- the reaction cyclo[CCHCH(O)CH2CH2CH]* + O* → cyclo[CCCH2CH2CH(O)CH]* + OH* on Ru(0001): harmonic transition-state theory on rev-vdW-DF2 (remark: this method missed its lab check on barriers) log10 of the forward rate constant in s⁻¹ (200 °C, per site at unit coverages) -0.7, log10 of the forward rate constant in s⁻¹ (300 °C, per site at unit coverages) 1.8, log10 of the forward rate constant in s⁻¹ (400 °C, per site at unit coverages) 3.5, log10 of the backward rate constant in s⁻¹ (300 °C, per site at unit coverages) 5.3